Simulation summary

amorphous InGaZnO₄, O atom (bonded to 2 Ga and 1 Zn; 3.23 Å from the defect) at an O vacancy (charge 0; the missing O was bonded to 1 Ga and 2 Zn; nearest metals Zn at 1.8 Å, Zn at 2.4 Å, Ga at 3.5 Å, Zn at 3.6 Å and Zn at 3.6 Å) | r²SCAN (remark: such values missed their lab check; a learned potential made the glass; it may ionize in a larger cell; includes a lasting rearrangement of the glass) | quadrupole coupling C_Q of ¹⁷O 4.87 MHz | field-gradient asymmetry η 0.74